With r2SCAN, we obtain for Si solute at the Σ19 (116)/[1-10] symmetrical tilt grain boundary of bcc W (W substitutional site, 1.9 Å off the boundary plane, 1 solute/0.62 nm²) (remark: this method missed its lab check) an energy change on moving the solute from a substitutional site in bulk W to the segregation site of -0.84 eV.